Computed values

Cl⁻ formation from gaseous ZrCl2(NH2) by electron-induced ion-pair dissociation, leaving ZrCl(NH2)⁺ | CCSD(T)//ωB97X-D3(BJ) (remark: not checked against measurements) | thermochemical threshold energy at 0 K 8.51 eV
the gas-phase dissociative electron attachment e⁻ + SiPhF3 → SiF3 + Ph⁻ | r2SCAN-D4//ωB97X-D3(BJ) (remark: not checked against measurements) | thermochemical threshold energy at 0 K 3.50 eV
the gas-phase ion-pair formation e⁻ + BH2I → BHI⁺ + H⁻ + e⁻ | ωB97M-V//ωB97X-D3(BJ) (remark: not checked against measurements) | thermochemical threshold energy at 0 K 10.92 eV
gas-phase electron-impact dissociative ionization e + Mg(SiH3)Cl → Mg(SiH3)⁺ + Cl + 2e | ωB97M-V//ωB97X-D3(BJ) (remark: not checked against measurements) | thermochemical threshold energy at 0 K 11.27 eV